Calculated properties

At the RPBE on rescaled r²SCAN geometries (VASP) level, Pt on Au's site at the coherent twin boundary on (111) in Au (space group Fm-3m) (relative to its site in the bulk) (remark: not checked against measurements) shows an E_seg (hexagonal stacking, 0.0 Å from the fault midplane) of 0.032 eV and a segregation energy in a cubic-stacked layer 2.4 Å from the fault centre of 0.020 eV.
According to r²SCAN (VASP), Sn on Al's site at the intrinsic stacking fault on (111) in AlN (space group F-43m) (charge +1, relative to its site in the bulk on the polar fault's lower-energy side) (remark: not checked against measurements; uncertain by about 0.02 eV from the potential step across the fault) has a site energy at 0.3 Å from the fault center toward the cation face (hexagonal stacking) of 0.377 eV, a relative energy of the site in a hexagonally stacked layer 2.2 Å from the fault centre towards the anion-terminated face of 0.514 eV, an E_site at d = 2.8 Å from the fault center (cation-face side, cubic layer) of 0.120 eV, an E_site (cubic stacking, 4.7 Å from the fault midplane toward the anion face) of 0.519 eV and an E_site (cubic stacking, 12.3 Å from the fault midplane toward the anion face) of 0.517 eV.
According to RPBE on rescaled PBEsol geometries, copper as a solute on the (111) face of aluminum (Al) (space group Fm-3m, cubic) (close-packed B step (triangular riser) of the non-reconstructed (332) vicinal face, 13.1 Å terrace width, Cu line density 1 per 8.5 Å of step, reference state: Cu dopant in a topmost-layer Al site midway across the terrace) (remark: not checked against measurements) has a site energy E_site of an impurity substituting for a host Al atom in the step-edge row of -0.18 eV, a substitutional site energy at a surface-layer Al position at the step bottom of 0.10 eV, a site energy of the solute adsorbed at the step, with a bulk reservoir for the extra aluminum atom of 0.03 eV and a site energy of the solute adsorbed on the terrace, with a bulk reservoir for the extra aluminum atom of 0.80 eV.
According to r²SCAN (VASP), S replacing Se at the I_2 fault, (0001) plane, in cadmium selenide (CdSe) (space group P6_3mc, hexagonal) (charge q = 0, vs. the same site in the bulk crystal) (remark: not checked against measurements) has an E_site (cubic stacking, 0.4 Å from the fault midplane toward the anion face) of 0.006 eV, an E_site at d = 3.1 Å from the fault center (cation-face side, cubic layer) of 0.005 eV, a relative energy of the site in a hexagonally stacked layer 4.0 Å from the fault centre towards the anion-terminated face of 0.001 eV and a relative energy of the site in a hexagonally stacked layer 11.1 Å from the fault centre towards the anion-terminated face of 0.000 eV.
At the r²SCAN+rVV10 on rescaled PBEsol geometries level, the solute Co on the (111) surface of Ir (space group Fm-3m) (unreconstructed, with the B step (close-packed, with a triangular microfacet), on the vicinal (332) surface with terraces 12.5 Å wide, one Co per 8.1 Å of step, relative to Co in place of a top-layer Ir atom in the terrace's middle) (remark: not checked against measurements; a single point with large forces left, so relaxing it would change the energy) shows a site energy E_site of an impurity substituting for a host Ir atom in the step-edge row of -0.43 eV, a substitutional site energy at a surface-layer Ir position at the step bottom of 0.20 eV, a site energy of the solute adsorbed at the step, with a bulk reservoir for the extra iridium atom of -0.08 eV and a site energy of the solute adsorbed on the terrace, with a bulk reservoir for the extra iridium atom of 0.72 eV.